compound  space group  case  functional  defect formation energy at mid-gap under the most favorable growth conditions [eV]
BeTe  #62  point defect H(i)  the study of a defect (r2SCAN, against HSE06's band edges)  1.00